HfO$_2$:(Al,Ta) in the polar Pca2₁ phase, on 6.25% and 6.25% of cation sites respectively, no applied stress, random alloy modelled by one Hf$_{28}$Al$_2$Ta$_2$O$_{64}$ SQS, single-domain, axis convention: 1 the longest axis, 3 parallel to P on the fluorite-referenced branch by DFT-HSE06 (remark: not checked against measurements) → elastic constant C11 291 GPa, elastic constant C22 405 GPa, elastic constant C33 405 GPa, elastic constant C23 129 GPa, elastic constant C13 74 GPa, elastic constant C12 111 GPa
Gd-doped tetragonal (P42/nmc) Hf$_{0.5}$Zr$_{0.5}$O$_2$ with Gd on 6.25% of cation sites and compensating vacancies on 1.56% of O sites, epitaxially strained to the (001) plane of the polar phase at +3% biaxial strain, in its own lowest-energy orientation, single Hf$_{15}$Zr$_{15}$Gd$_2$O$_{63}$ SQS by DFT-r2SCAN (remark: not checked against measurements; the tetragonal cell is distorted, and is tetragonal only on average) → shortest edge of the pseudocubic cell 5.048 Å, middle edge of the pseudocubic cell 5.222 Å, longest edge of the pseudocubic cell 5.443 Å
bare NiSi(010), in the setting Pnma, whose b is the shortest axis, F atom (in F5W; bonded to W; F-W 1.89 Å) of reacted WF6 (split into F5W (on Si) and F (on Si)), coverage 0.89 per nm² by r2SCAN on r2SCAN+rVV10 geometries (remark: the thin slab distorts; the surface is metastable, as it has a lower form; other products may be lower) → Bader charge of F (ground state) -0.66 e, Bader charge of F (with the core hole, counting its charge) -0.02 e, adsorbate's gain of Bader electrons with the core hole (which overstates the charge transfer) 0.68
beta-Ga$_2$O$_3$ (C2/m) containing 1.6×10²¹ boron atoms per cubic centimeter in place of 4.17% of its gallium atoms, uncharged dopants in a regular array, each next to 4 oxygen atoms, r2SCAN lattice as before doping, mirror-only site symmetry, SOC ignored by LAK on r2SCAN geometries (remark: not checked against measurements; another form is close in energy, and other methods may prefer it) → shift on doping of the lowest level into which the valence band edge splits 0.042 eV, spectral weight of the lowest level into which the valence band edge splits 68 %, shift on doping of the second-lowest level into which the valence band edge splits 0.179 eV, spectral weight of the second-lowest level into which the valence band edge splits 8 %
gaseous WH(O)(BH2O)Cl2 by ωB97X-D3(BJ) → dipole moment 1.96 D
AsCl$_3$ on α-cristobalite SiO$_2$(101) with 4.9 single silanols per nm², molecular adsorbate, areal density 0.61 nm⁻² by HSE06-D3//r2SCAN+rVV10 (remark: the same calculation in r2SCAN+rVV10 missed its lab check) → adsorption energy (negative if bound) -0.65 eV
a-SiC:H with 42 at.% H (modeled as Si$_{40}$C$_{44}$H$_{60}$), reaction Si-Si + HF → Si-F + H-Si of one molecule with one Si-Si bond, at one 2.48 Å bond picked as typical, with the attacked Si bonded to 3 C and 1 Si, and the leaving Si to 3 C and 1 Si at angles of 99°, 107° and 110° to the bond, in the product by r2SCAN+rVV10 (remark: the glass is a bond-switching model) → Bader charge of the attacked Si 2.85 e, Bader charge of the leaving Si 2.77 e, Bader charge of the molecule's F -0.92 e, Bader charge of the transferred H -0.74 e
gas-phase reaction Ta(NEt)(OiPr)3 → Ta(NEt)(OH)(OiPr)2 + propene by ωB97M-V//PBE0-D3(BJ) (remark: not checked against measurements) → activation enthalpy at 298 K (one step) 255.6 kJ/mol, Gibbs energy of activation at 298 K and 1 bar (one step) 252 kJ/mol, Gibbs energy of activation at 500 K and 1 bar (one step) 250 kJ/mol, Gibbs energy of activation at 700 K and 1 bar (one step) 248 kJ/mol
Si(111), with one H on each top Si atom, band of the rock of CH3 bonded to N (mixed with the rock of CH3 bonded to C; the lower in wavenumber of 2 such; 6 modes per cell) at the reacting site after the step Si-H* + Hf(NEtMe)4 → Si-Hf(NEtMe)3* + HNEtMe, 1.2 nm² cell by r2SCAN+rVV10 (remark: the product may have lower forms) → harmonic wavenumber (intensity-weighted mean) 1110 cm-1, harmonic wavenumber with D in place of H 892 cm-1
silicon carbide (SiC) (F-43m), substitutional Sn on the Si site at the (111) extrinsic stacking fault, net charge 0 e by DFT-r2SCAN → Bader charge of Sn (on the site nearest the fault plane) 1.64 e, distance from Sn to its nearest atom (on the site nearest the fault plane) 2.088 Å, Bader charge of Sn (far from the fault) 1.61 e, distance from Sn to its nearest atom (far from the fault) 2.089 Å, relaxation volume (far from the fault) 9.7 Å³
O_3≡Ge• center near the Ge(001)/nitrided GeO$_2$ interface, 5.1 Å into the amorphous GeO2 from interface 1, total charge 0, reaction: Ge• + H2 → Ge-H + H by HISS (remark: one path at one site in one model; the end was held apart, and is no minimum; not checked against measurements) → reaction energy (final less initial state) 0.82 eV
PtCl4²⁻ ion in water solution, square planar, spin multiplicity 1 by B3LYP-D4/C-PCM with no outer waters → highest harmonic wavenumber 303 cm-1
adlayer of TiCp on Si-terminated C54-TiSi2(111), lateral cell area: 1.82 nm² by optB88-vdW//rev-vdW-DF2 (remark: not checked against measurements) → mean formation energy per adsorbate (3.9 per nm², against Ti(s), CH4(g) and H2(g)) 3.64 eV
an isolated pair of neutral F and Ir atoms, lowest electronic state found, head-on collision, by centre-of-mass energy by scalar-relativistic r2SCAN (remark: not checked against measurements) → distance of closest approach (at 1000 eV) 0.503 Å, distance of closest approach (at 3000 eV) 0.3432 Å
indium phosphide (InP), In-vacancy-assisted migration of In-site Sn, path: the lowest for long-range travel, charge -2 by DFT-r2SCAN → migration barrier 1.95 eV
reaction Ni(iPr-dad)2(g) + 2 SiH3N(CH3)2(g) → NiSi2(s) + iPr-dad(g) + CH3CHCH2(g) + 5/3 CH2CCH2(g) + 4 HCN(g) + 26/3 H2(g), iPr-dad: 1,4-diisopropyl-1,4-diazabutadiene by r2SCAN+rVV10//rev-vdW-DF2 (remark: this method missed its lab check, putting depositions too far uphill) → electronic reaction energy 12.56 eV, reaction free energy with each gas at 1 bar (200 °C) 1.53 eV, reaction free energy with each gas at 1 bar (300 °C) -0.37 eV, reaction free energy with each gas at 1 bar (400 °C) -2.28 eV